Ge1 Ir1 Ti1 [F$\bar{4}$3m] by r2SCAN meta-GGA => shear modulus μ 52 GPa, Young's modulus 143 GPa
MoB [I41/amd], (112) surface by r2SCAN meta-GGA => E$_{ads}$(H) from r2SCAN -0.29 eV, E$_{ads}$(N) from r2SCAN -1.05 eV, hydrogen adsorption energy minus nitrogen adsorption energy with the r2SCAN meta-GGA functional 0.76 eV